Calculated properties

Crystal & Symmetry & System & Theory & Remark & Result & expt. \\
\hline
ordered Cd$_{0.5}$Hg$_{0.5}$S & P$\bar{4}$m2 & 1 + 1 superlattice & DFT (r2SCAN) & - & volumetric mass density 6.090 g/cm³; mean NN distance 2.550 Å; a-axis length 4.182 Å; cell length c 5.881 Å; mean separation ⟨d⟩ between cadmium and its 4 closest neighbors 2.545 Å; mean separation ⟨d⟩ between mercury and its 4 closest neighbors 2.568 Å & - \\
KNaSiF6 & P312 & - & DFT (r2SCAN) & - & volumetric mass density 2.500 g/cm³; mean NN distance 1.868 Å; a-axis length 5.449 Å; cell length c 5.274 Å; average distance from the Si site to its 6 nearest neighbors 1.698 Å & - \\
Pd$_{3}$In$_{2}$Ge & P6/mmm & - & DFT (r2SCAN) & - & volumetric mass density 8.777 g/cm³; mean NN distance 2.739 Å; a-axis length 5.436 Å; cell length c 4.595 Å; average distance from the Pd site to its 10 nearest neighbors 2.744 Å & - \\
Hf2FeCoAl8 & I4/mmm & - & DFT (PBEsol) & - & volumetric mass density 6.354 g/cm³; mean NN distance 2.633 Å; a-axis length 4.300 Å; cell length c 19.44 Å; average distance from the Hf site to its 8 nearest neighbors 2.894 Å & - \\
C$_{3}$Si$_{11}$ & R3m & - & DFT (r2SCAN) & - & volumetric mass density 2.620 g/cm³; mean NN distance 2.069 Å; a-axis length 3.494 Å; cell length c 62.04 Å; average distance from the C site to its 4 nearest neighbors 2.048 Å & - \\
NiPd$_{2}$O$_{4}$ & Cmmm & - & DFT (r2SCAN) & - & volumetric mass density 6.871 g/cm³; mean NN distance 1.948 Å; a-axis length 6.760 Å; cell parameter along the b axis 8.202 Å; cell length c 2.925 Å; mean separation ⟨d⟩ between nickel and its 6 closest neighbors 1.900 Å & - \\
B1 lead(II) telluride & - & +0.75% uniaxial strain along [110] & DFT (r2SCAN) & - & volumetric mass density 7.946 g/cm³; mean NN distance 3.267 Å; distance from tellurium to the closest atom in its first coordination shell 3.267 Å; distance from Te to its farthest first-shell neighbor 3.273 Å; avg. transverse strain ε$_{T}$ -0.227 % & unstrained PbTe (NaCl structure, Fm-3m): density = 8.25 g/cm³ \\
BAl$_{3}$P$_{3}$Sb & Amm2 & - & DFT (r2SCAN) & - & volumetric mass density 3.169 g/cm³; mean NN distance 2.220 Å; a-axis length 3.831 Å; cell parameter along the b axis 7.653 Å; cell length c 10.95 Å; average distance from the B site to its 4 nearest neighbors 2.187 Å & - \\
chalcopyrite ZnSnAs2 & I-42d & - & DFT (r2SCAN) & - & volumetric mass density 5.482 g/cm³; mean NN distance 2.505 Å; a-axis length 5.864 Å; cell length c 11.77 Å; average distance from the As site to its 4 nearest neighbors 2.544 Å & density = 5.53 g/cm³ (298 K, pycnometry), a = 5.851, c = 11.704 Å (chalcopyrite, 298 K) \\
MgZn$_{5}$S$_{4}$Se$_{2}$ & P3m1 & - & DFT (r2SCAN) & - & volumetric mass density 4.176 g/cm³; mean NN distance 2.358 Å; a-axis length 3.904 Å; cell length c 19.20 Å; average distance from the Mg site to its 4 nearest neighbors 2.454 Å & - \\
In$_{2}$Al$_{3}$As$_{3}$Bi$_{2}$ & Imm2 & - & DFT (r2SCAN) & - & volumetric mass density 5.556 g/cm³; mean NN distance 2.599 Å; a-axis length 4.308 Å; cell parameter along the b axis 4.309 Å; cell length c 30.70 Å; average distance from the Bi site to its 4 nearest neighbors 2.774 Å & - \\
AuAlSiSe$_{4}$ & I$\bar{4}$ & - & hybrid DFT (HSE06) & - & volumetric mass density 5.542 g/cm³; mean NN distance 2.356 Å; a-axis length 5.699 Å; cell length c 10.48 Å; average distance from the Au site to its 4 nearest neighbors 2.618 Å & - \\
NiAgGaAl & F$\bar{4}$3m & - & DFT (r2SCAN) & - & volumetric mass density 7.833 g/cm³; mean NN distance 2.627 Å; a-axis length 6.066 Å; average distance from the Ag site to its 8 nearest neighbors 2.627 Å & - \\
Pd$_{3}$TeS$_{3}$Se$_{2}$ & P3m1 & - & r2SCAN+D3(BJ) & - & volumetric mass density 6.818 g/cm³; mean NN distance 2.480 Å; a-axis length 3.712 Å; cell length c 14.30 Å; average distance from the Pd site to its 6 nearest neighbors 2.496 Å & - \\
Y$_{4}$CS$_{3}$ & I4/mmm & - & DFT (r2SCAN) & - & volumetric mass density 4.770 g/cm³; mean NN distance 2.615 Å; a-axis length 5.441 Å; cell length c 10.91 Å; mean distance between the Y site and its first-shell neighbors 2.681 Å & - \\
Cs$_{2}$ThAu$_{2}$Te$_{4}$ & C2/m & - & DFT (PBEsol) & doubtful & volumetric mass density 7.014 g/cm³; a-axis length 19.06 Å; cell length c 8.258 Å; β (conventional cell) 113.2 deg; average distance from the Cs site to its 10 nearest neighbors 3.961 Å & - \\
TaOI3 & C2/m & - & r2SCAN+D3(BJ) & - & volumetric mass density 6.104 g/cm³; mean NN distance 2.418 Å; a-axis length 14.75 Å; cell parameter along the b axis 3.862 Å; cell length c 12.74 Å; β (conventional cell) 120.0 deg & - \\
Y3Se2SF3 & R32 & - & DFT (r2SCAN) & - & volumetric mass density 5.322 g/cm³; mean NN distance 2.510 Å; a-axis length 6.844 Å; cell length c 11.86 Å; mean separation ⟨d⟩ between selenium and its 12 closest neighbors 3.020 Å; mean separation ⟨d⟩ between sulfur and its 12 closest neighbors 3.014 Å & - \\
SnPbTi$_{2}$O$_{6}$ & I4mm & - & DFT (r2SCAN) & - & volumetric mass density 6.470 g/cm³; mean NN distance 1.970 Å; a-axis length 5.416 Å; cell length c 9.060 Å; mean separation ⟨d⟩ between lead and its 8 closest neighbors 2.651 Å; mean separation ⟨d⟩ between tin and its 8 closest neighbors 2.592 Å & - \\
ordered Y$_{3}$Zn$_{2}$In$_{0.5}$Ga$_{0.5}$ & C2/m & - & DFT (r2SCAN) & - & volumetric mass density 5.804 g/cm³; mean NN distance 3.049 Å; a-axis length 15.30 Å; cell parameter along the b axis 5.085 Å; cell length c 8.812 Å; β (conventional cell) 125.1 deg & - \\
Zr2AlB6 & R-3m & - & DFT (r2SCAN) & - & volumetric mass density 5.163 g/cm³; mean NN distance 2.010 Å; a-axis length 5.363 Å; cell length c 10.62 Å; mean separation ⟨d⟩ between zirconium and its 12 closest neighbors 2.519 Å; mean separation ⟨d⟩ between aluminum and its 12 closest neighbors 2.512 Å & - \\
ordered Ga$_{0.75}$Al$_{0.25}$As & Cm & - & DFT (r2SCAN) & - & volumetric mass density 4.786 g/cm³; mean NN distance 2.459 Å; a-axis length 13.53 Å; cell parameter along the b axis 4.015 Å; cell length c 6.950 Å; β (conventional cell) 99.88 deg & - \\
Ag$_{3}$Sn & P6$_{3}$/mmc & - & DFT (r2SCAN) & - & volumetric mass density 9.741 g/cm³; mean NN distance 2.952 Å; a-axis length 6.026 Å; cell length c 4.795 Å; average distance from the Ag site to its 12 nearest neighbors 2.984 Å & a = 2.98 Å (hcp); Ag3Sn (Pmmn): density = 9.83 g/cm³ (aged filings) \\
ordered Ba$_{0.5}$Sr$_{0.5}$Ga$_{2}$ & P6/mmm & - & DFT (r2SCAN) & - & volumetric mass density 5.121 g/cm³; mean NN distance 2.854 Å; a-axis length 4.348 Å; cell length c 9.977 Å; average distance from the Ga site to its 3 nearest neighbors 2.511 Å & - \\